Relaxed structures from a DFT study of a neutral N atom on Sb's site in clean InSb(110)

They can include metastable forms and reference structures, such as a clean host or a free molecule. Learned potentials proposed many of the starting structures, and made any amorphous part.

A slab (H12In54NSb53), relaxed in r2SCAN+rVV10 with the first 24 atoms held:
120
Lattice="13.8336 0 0 0 13.0424 0 0 0 32.5" pbc="T T F"
H 0 1.01 6
H 4.611 1.01 6
H 9.222 1.01 6
H 2.306 3.898 6.024
H 6.917 3.898 6.024
H 11.528 3.898 6.024
H 0 7.532 6
H 4.611 7.532 6
H 9.222 7.532 6
H 2.306 10.419 6.024
H 6.917 10.419 6.024
H 11.528 10.419 6.024
In 0 0 7.429
In 4.611 0 7.429
In 9.222 0 7.429
Sb 2.306 4.891 7.429
Sb 6.917 4.891 7.429
Sb 11.528 4.891 7.429
In 0 6.521 7.429
In 4.611 6.521 7.429
In 9.222 6.521 7.429
Sb 2.306 11.412 7.429
Sb 6.917 11.412 7.429
Sb 11.528 11.412 7.429
In 2.305 3.148 9.663
In 6.917 3.15 9.667
In 11.527 3.15 9.667
In 2.305 9.673 9.667
In 6.918 9.673 9.669
In 11.527 9.673 9.669
Sb -0.001 1.52 9.772
Sb 4.612 1.52 9.772
Sb 9.222 1.52 9.772
Sb -0.001 8.044 9.77
Sb 4.612 8.044 9.77
Sb 9.222 8.042 9.772
Sb 2.305 4.771 11.985
Sb 6.917 4.768 11.995
Sb 11.527 4.769 11.995
Sb 2.306 11.291 11.995
Sb 6.918 11.289 12
Sb 11.527 11.289 12
In 4.613 6.397 12.053
In 9.222 6.397 12.057
In 13.832 6.397 12.053
In 4.613 12.918 12.057
In 9.222 12.918 12.059
In 13.832 12.918 12.057
Sb 4.614 1.518 14.342
Sb 9.222 1.518 14.345
Sb 13.83 1.518 14.342
In 2.305 3.144 14.295
In 6.919 3.151 14.316
In 11.526 3.151 14.315
Sb 4.613 8.036 14.341
Sb 9.222 8.037 14.346
Sb 13.831 8.036 14.341
In 2.305 9.664 14.309
In 6.918 9.667 14.319
In 11.527 9.667 14.319
Sb 2.306 4.771 16.605
Sb 6.926 4.769 16.638
Sb 11.519 4.769 16.638
In 4.616 6.395 16.633
In 13.829 6.394 16.634
Sb 2.305 11.293 16.622
Sb 6.922 11.286 16.642
Sb 11.522 11.286 16.642
In 4.617 12.914 16.631
In 9.222 12.923 16.64
In 13.827 12.914 16.632
In 9.222 6.414 16.651
Sb 4.62 1.517 18.92
Sb 13.825 1.518 18.92
In 2.306 3.136 18.907
Sb 4.615 8.047 18.918
Sb 13.829 8.048 18.918
In 2.306 9.671 18.938
Sb 9.222 1.497 18.951
In 6.925 3.148 18.96
In 11.519 3.148 18.96
Sb 9.222 8.055 18.95
In 6.913 9.687 18.981
In 11.532 9.687 18.981
Sb 2.305 4.747 21.212
In 0.022 6.42 21.21
In 4.588 6.42 21.211
In 9.222 6.394 21.229
Sb 2.305 11.303 21.247
In 0.008 12.946 21.226
In 4.603 12.945 21.226
In 9.222 12.88 21.238
Sb 6.902 4.771 21.272
Sb 11.542 4.771 21.272
Sb 6.892 11.26 21.337
Sb 11.553 11.26 21.337
Sb 9.222 1.536 23.516
Sb 0.03 1.562 23.545
Sb 4.58 1.562 23.545
In 6.908 3.165 23.624
In 11.536 3.165 23.624
Sb 0.059 8.026 23.551
Sb 4.552 8.025 23.551
Sb 9.222 8.018 23.557
In 2.305 9.738 23.611
In 2.305 3.263 23.658
In 6.893 9.638 23.712
In 11.551 9.638 23.712
N 2.306 4.823 25.122
In 0.389 5.696 25.142
In 4.223 5.695 25.142
In 0.002 12.435 25.317
In 4.608 12.434 25.317
In 9.221 12.427 25.309
In 9.223 5.854 25.371
Sb 6.729 4.528 26.096
Sb 11.716 4.529 26.096
Sb 2.305 11.057 26.137
Sb 6.913 11.073 26.169
Sb 11.53 11.073 26.168

A slab (H12In54NSb53), relaxed in r2SCAN+rVV10 with the first 24 atoms held:
120
Lattice="13.8336 0 0 0 13.0424 0 0 0 32.5" pbc="T T F"
H 0 1.01 6
H 4.611 1.01 6
H 9.222 1.01 6
H 2.306 3.898 6.024
H 6.917 3.898 6.024
H 11.528 3.898 6.024
H 0 7.532 6
H 4.611 7.532 6
H 9.222 7.532 6
H 2.306 10.419 6.024
H 6.917 10.419 6.024
H 11.528 10.419 6.024
In 0 0 7.429
In 4.611 0 7.429
In 9.222 0 7.429
Sb 2.306 4.891 7.429
Sb 6.917 4.891 7.429
Sb 11.528 4.891 7.429
In 0 6.521 7.429
In 4.611 6.521 7.429
In 9.222 6.521 7.429
Sb 2.306 11.412 7.429
Sb 6.917 11.412 7.429
Sb 11.528 11.412 7.429
In 11.528 3.148 9.666
In 2.306 3.153 9.668
In 6.916 3.153 9.668
In 2.307 9.668 9.661
In 6.915 9.668 9.661
In 11.528 9.673 9.666
Sb 0.002 1.52 9.774
Sb 4.611 1.522 9.771
Sb 9.22 1.52 9.774
Sb -0.001 8.044 9.768
Sb 4.611 8.037 9.779
Sb 9.223 8.044 9.768
Sb 2.303 4.774 11.995
Sb 6.919 4.774 11.995
Sb 11.528 4.765 11.995
Sb 2.305 11.284 11.987
Sb 6.917 11.284 11.987
Sb 11.528 11.295 11.992
In 4.611 6.399 12.075
In 9.228 6.399 12.052
In 13.828 6.399 12.051
In 0.003 12.918 12.063
In 4.611 12.912 12.051
In 9.219 12.918 12.063
Sb 4.611 1.518 14.33
In 2.305 3.146 14.307
In 6.916 3.146 14.307
In 11.528 3.148 14.315
Sb 9.238 8.036 14.34
Sb 13.817 8.035 14.339
In 2.301 9.652 14.294
In 6.921 9.652 14.294
In 11.528 9.693 14.32
Sb -0.001 1.519 14.351
Sb 9.222 1.519 14.351
Sb 4.611 8.029 14.377
Sb 2.295 4.77 16.624
Sb 6.927 4.77 16.624
In 9.245 6.386 16.627
In 13.811 6.386 16.627
Sb 2.299 11.299 16.588
Sb 6.922 11.299 16.588
Sb 11.528 11.32 16.641
In 4.611 12.92 16.62
Sb 11.528 4.716 16.667
In 4.611 6.377 16.678
In 0.011 12.945 16.664
In 9.21 12.945 16.664
Sb 4.611 1.535 18.903
Sb 9.228 8.023 18.913
Sb 13.827 8.023 18.913
Sb 4.611 8.074 18.948
In 2.291 9.679 18.891
In 6.931 9.679 18.891
In 11.528 9.667 18.938
Sb 0.069 1.509 18.993
Sb 9.153 1.509 18.993
In 11.528 3.06 18.987
In 2.346 3.216 18.984
In 6.876 3.215 18.984
In 9.242 6.337 21.18
In 13.814 6.338 21.18
Sb 11.528 11.326 21.232
In 4.611 12.929 21.176
Sb 11.528 4.67 21.298
Sb 2.388 4.853 21.305
Sb 6.834 4.853 21.304
Sb 2.378 11.192 21.261
Sb 6.844 11.192 21.261
In 0.068 12.888 21.289
In 9.154 12.888 21.289
In 4.611 6.717 21.42
N 4.611 8.046 23.241
Sb 0.102 8.095 23.379
Sb 9.119 8.095 23.379
In 2.764 9.332 23.435
In 6.457 9.333 23.435
Sb 4.611 1.535 23.508
In 11.527 9.666 23.525
Sb 0.066 1.504 23.608
Sb 9.156 1.504 23.607
In 11.528 3.087 23.698
In 2.34 3.244 23.665
In 6.882 3.245 23.665
In 4.611 6.456 24.741
In 9.252 5.976 25.177
In 13.804 5.976 25.177
In 0.07 12.19 25.168
In 9.15 12.19 25.168
In 4.61 12.326 25.171
Sb 2.484 4.969 25.925
Sb 6.738 4.969 25.926
Sb 2.42 10.759 25.908
Sb 6.801 10.759 25.908
Sb 11.528 4.611 26.106
Sb 11.527 10.952 26.051

A slab (H12In54NSb53), relaxed in r2SCAN+rVV10 with the first 24 atoms held:
120
Lattice="13.8336 0 0 0 13.0424 0 0 0 32.5" pbc="T T F"
H 0 1.01 6
H 4.611 1.01 6
H 9.222 1.01 6
H 2.306 3.898 6.024
H 6.917 3.898 6.024
H 11.528 3.898 6.024
H 0 7.532 6
H 4.611 7.532 6
H 9.222 7.532 6
H 2.306 10.419 6.024
H 6.917 10.419 6.024
H 11.528 10.419 6.024
In 0 0 7.429
In 4.611 0 7.429
In 9.222 0 7.429
Sb 2.306 4.891 7.429
Sb 6.917 4.891 7.429
Sb 11.528 4.891 7.429
In 0 6.521 7.429
In 4.611 6.521 7.429
In 9.222 6.521 7.429
Sb 2.306 11.412 7.429
Sb 6.917 11.412 7.429
Sb 11.528 11.412 7.429
In 2.305 3.164 9.689
In 6.921 3.157 9.669
In 11.524 3.157 9.669
In 2.305 9.664 9.661
In 6.913 9.669 9.666
In 11.531 9.669 9.666
Sb 0 1.531 9.767
Sb 4.611 1.531 9.767
Sb 9.222 1.523 9.769
Sb 0.001 8.035 9.772
Sb 4.61 8.034 9.772
Sb 9.222 8.045 9.768
Sb 2.305 4.756 12.05
Sb 6.93 4.767 12.003
Sb 11.514 4.767 12.003
Sb 2.306 11.291 11.979
Sb 6.914 11.293 11.989
Sb 11.531 11.293 11.989
In 0.003 12.918 12.041
In 4.608 12.919 12.041
In 9.222 12.915 12.047
In 4.613 6.383 12.053
In 9.222 6.421 12.065
In 13.832 6.383 12.053
Sb 4.616 1.516 14.327
Sb 13.828 1.516 14.327
In 6.933 3.129 14.312
In 11.511 3.129 14.312
Sb 0 8.049 14.318
Sb 4.61 8.049 14.318
Sb 9.222 8.077 14.346
In 2.305 9.678 14.298
In 6.9 9.699 14.324
In 11.543 9.699 14.324
Sb 9.222 1.468 14.361
In 2.305 3.132 14.391
Sb 6.907 4.758 16.615
Sb 11.537 4.757 16.615
In 0.013 6.391 16.586
In 4.598 6.392 16.585
In 9.222 6.367 16.587
Sb 2.305 11.298 16.621
Sb 2.305 4.76 16.733
Sb 6.85 11.284 16.675
Sb 11.593 11.284 16.675
In 9.222 12.842 16.653
In 0.045 12.988 16.659
In 4.565 12.988 16.659
Sb 9.222 1.516 18.886
Sb 0.09 1.639 18.943
Sb 4.52 1.639 18.943
In 6.911 3.138 18.944
In 11.533 3.138 18.944
Sb 0.075 7.916 18.943
Sb 4.535 7.915 18.943
Sb 9.222 8.009 18.869
In 2.305 9.643 18.911
In 6.865 9.565 18.945
In 11.578 9.565 18.945
In 2.305 3.462 19.309
N 2.305 4.796 21.118
In 0.436 6.085 21.12
In 4.173 6.085 21.121
In 4.622 12.906 21.117
In 13.822 12.906 21.117
Sb 6.805 4.792 21.224
Sb 11.637 4.791 21.224
In 9.221 6.395 21.169
Sb 2.305 11.27 21.22
Sb 6.915 11.258 21.188
Sb 11.529 11.258 21.189
In 9.222 12.905 21.155
In 2.305 3.518 22.976
Sb 0.083 1.674 23.284
Sb 4.527 1.675 23.283
Sb 0.085 7.953 23.317
Sb 4.524 7.953 23.317
Sb 9.221 1.535 23.446
Sb 9.221 8.049 23.466
In 6.845 9.62 23.502
In 11.597 9.62 23.503
In 6.91 3.176 23.56
In 11.534 3.175 23.56
In 2.305 9.694 23.607
In 9.221 12.347 25.142
In 0.075 12.57 25.093
In 4.531 12.57 25.093
In 4.631 5.896 25.193
In 9.222 5.884 25.246
In 13.812 5.897 25.193
Sb 2.305 4.412 25.688
Sb 6.807 11.113 25.928
Sb 11.634 11.111 25.93
Sb 2.304 11.155 26.04
Sb 6.911 4.52 26.077
Sb 11.533 4.519 26.077

A slab (H12In54NSb53), relaxed in r2SCAN+rVV10 with the first 24 atoms held:
120
Lattice="13.8336 0 0 0 13.0424 0 0 0 32.5" pbc="T T F"
H 0 1.01 6
H 4.611 1.01 6
H 9.222 1.01 6
H 2.306 3.898 6.024
H 6.917 3.898 6.024
H 11.528 3.898 6.024
H 0 7.532 6
H 4.611 7.532 6
H 9.222 7.532 6
H 2.306 10.419 6.024
H 6.917 10.419 6.024
H 11.528 10.419 6.024
In 0 0 7.429
In 4.611 0 7.429
In 9.222 0 7.429
Sb 2.306 4.891 7.429
Sb 6.917 4.891 7.429
Sb 11.528 4.891 7.429
In 0 6.521 7.429
In 4.611 6.521 7.429
In 9.222 6.521 7.429
Sb 2.306 11.412 7.429
Sb 6.917 11.412 7.429
Sb 11.528 11.412 7.429
In 11.528 3.15 9.662
In 2.308 3.152 9.665
In 6.914 3.152 9.665
In 2.309 9.659 9.659
In 6.913 9.658 9.659
In 11.528 9.687 9.675
Sb 0.002 1.527 9.765
Sb 4.611 1.526 9.761
Sb 9.22 1.527 9.765
Sb 4.611 8.023 9.806
Sb 9.231 8.04 9.772
Sb 13.825 8.04 9.772
Sb 11.528 4.723 12.013
Sb 2.303 4.772 11.99
Sb 6.919 4.771 11.991
In 9.237 6.38 12.049
In 13.818 6.38 12.048
Sb 2.307 11.294 11.973
Sb 6.915 11.294 11.973
Sb 11.528 11.327 11.994
In 4.612 12.922 12.037
In 4.611 6.388 12.127
In 0.019 12.942 12.06
In 9.203 12.943 12.061
Sb 4.611 1.524 14.32
In 11.528 3.062 14.321
In 2.351 3.214 14.345
In 6.871 3.215 14.346
Sb 0.007 8.031 14.317
Sb 9.215 8.031 14.317
In 11.528 9.644 14.264
In 2.319 9.661 14.271
In 6.903 9.662 14.271
Sb 0.068 1.506 14.378
Sb 9.154 1.506 14.378
Sb 4.611 8.032 14.443
Sb 11.528 4.751 16.582
In 9.224 6.38 16.607
In 13.832 6.379 16.607
Sb 11.528 11.267 16.574
In 0.059 12.815 16.624
In 9.163 12.815 16.623
In 4.611 12.889 16.575
Sb 2.395 4.893 16.655
Sb 6.828 4.893 16.655
Sb 2.386 11.159 16.658
Sb 6.836 11.159 16.659
In 4.611 6.721 16.998
Sb 0.019 1.499 18.837
Sb 4.611 1.509 18.845
Sb 9.203 1.499 18.837
N 4.611 8.035 18.826
Sb 0.111 8.067 18.848
Sb 9.11 8.067 18.849
In 2.309 3.149 18.87
In 6.913 3.149 18.871
In 11.527 3.107 18.876
In 2.748 9.33 18.865
In 6.474 9.33 18.865
In 11.527 9.647 18.885
In 4.61 6.705 20.633
In 0.064 12.812 21.044
In 9.158 12.811 21.044
Sb 2.395 4.891 21.081
Sb 6.826 4.892 21.081
In 9.225 6.394 21.097
In 13.83 6.394 21.096
Sb 2.384 11.135 21.094
Sb 6.838 11.135 21.094
In 4.611 12.88 21.106
Sb 11.528 4.747 21.169
Sb 11.528 11.257 21.199
Sb 4.611 8.055 23.166
Sb 0.077 1.543 23.285
Sb 9.144 1.544 23.285
Sb 4.611 1.538 23.366
Sb 9.222 8.049 23.41
Sb -0.001 8.05 23.41
In 11.527 3.095 23.482
In 2.36 3.26 23.455
In 6.861 3.261 23.455
In 2.324 9.686 23.542
In 6.898 9.686 23.543
In 11.527 9.69 23.585
In 4.61 5.925 25.011
In 0.037 12.484 25.138
In 9.183 12.484 25.138
In 9.236 5.868 25.159
In 13.82 5.868 25.158
In 4.61 12.449 25.181
Sb 11.528 4.456 25.984
Sb 2.341 4.566 25.976
Sb 6.88 4.568 25.976
Sb 2.308 11.076 26.018
Sb 6.913 11.077 26.019
Sb 11.527 11.181 26.004

A slab (H12In54NSb53), relaxed in r2SCAN+rVV10 with the first 24 atoms held:
120
Lattice="13.8336 0 0 0 13.0424 0 0 0 32.5" pbc="T T F"
H 0 1.01 6
H 4.611 1.01 6
H 9.222 1.01 6
H 2.306 3.898 6.024
H 6.917 3.898 6.024
H 11.528 3.898 6.024
H 0 7.532 6
H 4.611 7.532 6
H 9.222 7.532 6
H 2.306 10.419 6.024
H 6.917 10.419 6.024
H 11.528 10.419 6.024
In 0 0 7.429
In 4.611 0 7.429
In 9.222 0 7.429
Sb 2.306 4.891 7.429
Sb 6.917 4.891 7.429
Sb 11.528 4.891 7.429
In 0 6.521 7.429
In 4.611 6.521 7.429
In 9.222 6.521 7.429
Sb 2.306 11.412 7.429
Sb 6.917 11.412 7.429
Sb 11.528 11.412 7.429
In 11.528 3.095 9.649
In 11.528 9.639 9.634
In 2.327 9.658 9.641
In 6.895 9.658 9.64
In 2.347 3.203 9.701
In 6.875 3.203 9.701
Sb 0.054 1.509 9.791
Sb 4.611 1.522 9.765
Sb 9.168 1.509 9.791
Sb 0.011 8.037 9.76
Sb 4.611 8.019 9.831
Sb 9.211 8.037 9.76
Sb 11.528 4.746 11.946
Sb 11.528 11.278 11.937
Sb 2.392 4.883 12.017
Sb 6.83 4.883 12.017
In 9.225 6.369 12.031
In 13.831 6.369 12.031
Sb 2.385 11.159 12.029
Sb 6.837 11.159 12.029
In 0.06 12.822 12.038
In 9.162 12.822 12.039
In 4.612 12.886 12.014
In 4.611 6.703 12.388
In 2.31 3.149 14.237
In 6.911 3.15 14.237
In 11.528 3.097 14.234
N 4.611 8.02 14.216
In 2.747 9.321 14.225
In 6.474 9.321 14.226
In 11.528 9.642 14.231
Sb 0.023 1.497 14.255
Sb 4.611 1.511 14.272
Sb 9.198 1.497 14.255
Sb 0.111 8.062 14.26
Sb 9.111 8.063 14.259
In 4.611 6.715 16.052
Sb 2.396 4.896 16.445
Sb 6.827 4.897 16.445
Sb 2.387 11.146 16.439
Sb 6.834 11.146 16.439
Sb 11.527 4.752 16.521
In 9.224 6.382 16.502
In 13.832 6.381 16.502
Sb 11.527 11.263 16.537
In 0.063 12.806 16.464
In 9.159 12.806 16.464
In 4.611 12.878 16.533
Sb 4.61 8.029 18.61
Sb 0.067 1.507 18.705
Sb 9.154 1.506 18.705
Sb 4.611 1.522 18.783
In 11.527 3.063 18.784
In 2.351 3.212 18.755
In 6.871 3.212 18.755
Sb 0.006 8.029 18.792
Sb 9.215 8.029 18.793
In 2.321 9.659 18.835
In 6.9 9.658 18.836
In 11.527 9.646 18.856
In 4.61 6.368 20.909
In 0.022 12.96 21.034
In 9.199 12.959 21.034
Sb 2.302 4.746 21.124
Sb 6.919 4.745 21.124
Sb 11.527 4.695 21.113
In 9.238 6.37 21.056
In 13.816 6.371 21.055
Sb 2.305 11.291 21.135
Sb 6.916 11.291 21.135
Sb 11.528 11.334 21.121
In 4.611 12.934 21.078
Sb 4.61 8.056 23.208
Sb 9.239 8.063 23.335
Sb 13.816 8.063 23.334
Sb 0.008 1.539 23.361
Sb 4.61 1.53 23.388
Sb 9.213 1.539 23.361
In 2.312 3.185 23.52
In 6.908 3.184 23.52
In 11.527 3.173 23.524
In 2.306 9.686 23.487
In 6.915 9.684 23.487
In 11.528 9.735 23.49
In 9.23 5.932 25.146
In 13.825 5.932 25.145
In 4.612 5.952 25.065
In 0.01 12.421 25.146
In 9.211 12.42 25.145
In 4.609 12.405 25.16
Sb 2.322 4.6 25.983
Sb 6.901 4.599 25.984
Sb 11.528 4.56 26.006
Sb 2.304 11.03 25.992
Sb 6.916 11.031 25.991
Sb 11.527 11.071 25.998
